DFT results

LiNbO3-type MgTiO3 [R3c], neutral O vacancy by r²SCAN -> change of the net moment by a vacancy 0.00 μB
MgHg3S4 [P-43m], neutral S vacancy by r2SCAN+rVV10 -> change of the net moment by a vacancy 0.00 μB